An Al dopant on a Si site adjacent to an Al dopant on a Si site in 4H-SiC (4H polytype, charge -1, spin 1/2, on the hexagonal site of Si and the hexagonal site of Si, about Cs symmetry, nucleus: C with 2 Si at 1.83 to 1.84 Å and 2 Al at 2.00 Å, with the most spin) was studied in PBEsol on HSE06 geometries, where its isotropic ¹³C hyperfine coupling a equals 14.2 MHz, its axial ¹³C hyperfine coupling b (A∥ = a + 2b) equals 23.2 MHz and its net spin on the atom (in its Voronoi cell) equals 0.239 electrons. Within r²SCAN on HSE06 geometries, N on C's site next to N on C's site in C (Fd-3m) (charge +1, spin 1/2, about D3d symmetry, nucleus: C with 4 C at 1.53 to 1.54 Å, 3.74 Å from the atom with the most spin, mean of 6 alike) (remark: in a test radical the isotropic part was over 25% off the all-electron value) is found to have an isotropic ¹³C hyperfine coupling a of 4.75 MHz and an axial ¹³C hyperfine coupling b (A∥ = a + 2b) of 0.74 MHz.